DFT results

CdMg4Ti2Zn (space group P4/mmm), m/n superlattice, m = 2, n = 2 by PBEsol → density of states within about 0.4 eV of the Fermi energy 0.874 states/eV per atom
CaGeN (space group P4/nmm) by optB88-vdW → average volume per atom 16.5 Å³ per atom
Rh2W (space group Cmcm) by SevenNet-0 (machine-learned potential) → formation energy from the elements -0.34 eV atom⁻¹
Ag2FeHfZn2 (space group Imm2), m/n superlattice, m = 1, n = 1 by SevenNet-0 (machine-learned potential) → formation energy from the elements 0.06 eV atom⁻¹
Co2FeGa2Ir2Zn (space group P4/mmm), m/n superlattice, m = 2, n = 2 by r2SCAN → bulk modulus B0 209 GPa
Sn3Pb3Se2Te4 (space group Pm) by PBEsol → average volume per atom 30.6 Å³ per atom
FeRuTa4V2 (space group P4/mmm), m/n superlattice, m = 2, n = 2 by PBEsol → formation energy from the elements -0.21 eV atom⁻¹
MoWCoNi (space group P4/mmm), 2 + 2 superlattice by HSE06 → density of states within about 0.4 eV of the Fermi energy 0.492 states/eV per atom, spin polarization near EF 22.74 %, maximum spin magnetic moment on a single atom 1.721 μ_B
AlLaSeTe (space group Pm), m/n superlattice, m = 3, n = 3 by PBEsol → bulk modulus B0 58 GPa
CePtSi (space group I41md) by TM → average volume per atom 20.2 Å³ per atom
TaTi (space group Pmmm), 1 + 1 superlattice by LDA → density of states within about 0.4 eV of the Fermi energy 1.325 states/eV per atom
AlCu2O4Sc (space group R-3m), m/n superlattice, m = 1, n = 1 by DSH → extinction coefficient at 589 nm 0.000
AlB2-type vanadium diboride (space group P6/mmm) by PBEsol → formation energy from the elements -0.80 eV atom⁻¹ [experiment: formation enthalpy = -203.67 kJ/mol (298 K)]
BaCaMg4Sb4 (space group Cmmm), 1 + 1 superlattice by r2SCAN → calculated bandgap 0.62 eV
AlGaMgSe4 (space group P222), m/n superlattice, m = 1, n = 1 by SCAN (remark: doubtful: it includes the strain energy of another functional's geometry) → formation energy from the elements -0.99 eV atom⁻¹
Cr3Ge (space group Pm-3n) by HSE06 → formation energy from the elements 0.69 eV atom⁻¹